First-principles data

compound & space group & method & result \\
\hline
ordered lithium ferrite (LiFe$_5$O$_8$) & - & r2SCAN+U & mean surface energy of the equilibrium shape 1.38 J/m²; flatness of the equilibrium shape 1; elongation of the equilibrium shape 1; formation energy of a 5 nm particle -1.674 eV per atom \\
Gd$_3$SbO$_7$ & Cmcm, No. 63 & r²SCAN & mean surface energy of the equilibrium shape 1.18 J/m²; share of the equilibrium shape on its main form of face 56 %; flatness of the equilibrium shape 1.12; elongation of the equilibrium shape 1.19; sphericity of the equilibrium shape 0.87; formation energy of a 5 nm particle -3.017 eV per atom \\
CsNi25Sn5Te10 & P4/m & r2SCAN+rVV10 & mean surface energy of the equilibrium shape 0.33 J/m²; share of the equilibrium shape on its main form of face 79 %; flatness of the equilibrium shape 6.79; elongation of the equilibrium shape 1; formation energy of a 5 nm particle -0.132 eV per atom \\
Lu$_2$C & R$\bar{3}$m, No. 166 & r2SCAN+D4 & mean surface energy of the equilibrium shape 1.22 J/m²; flatness of the equilibrium shape 1.26; elongation of the equilibrium shape 1; formation energy of a 5 nm particle -0.274 eV per atom \\
VAl4 & P21/m & r²SCAN & mean surface energy of the equilibrium shape 1.22 J/m²; share of the equilibrium shape on its main form of face 40 %; flatness of the equilibrium shape 1.59; elongation of the equilibrium shape 1.04; sphericity of the equilibrium shape 0.84; formation energy of a 5 nm particle -0.078 eV per atom \\
trirubidium heptaphosphide & P$\bar{3}$, No. 147 & r2SCAN+rVV10 & mean surface energy of the equilibrium shape 0.23 J/m²; share of the equilibrium shape on its main form of face 34 %; flatness of the equilibrium shape 1.08; elongation of the equilibrium shape 1; sphericity of the equilibrium shape 0.95; formation energy of a 5 nm particle -0.423 eV per atom \\
hafnium(IV) telluride & Fd$\bar{3}$m, No. 227 & r2SCAN+rVV10 & mean surface energy of the equilibrium shape 0.60 J/m²; flatness of the equilibrium shape 1; elongation of the equilibrium shape 1; sphericity of the equilibrium shape 0.90; formation energy of a 5 nm particle -0.806 eV per atom \\
Rb$_2$HfSi$_3$O$_9$ & P6$_3$/m, No. 176 & r²SCAN & mean surface energy of the equilibrium shape 1.03 J/m²; flatness of the equilibrium shape 1; elongation of the equilibrium shape 1.81; formation energy of a 5 nm particle -2.958 eV per atom \\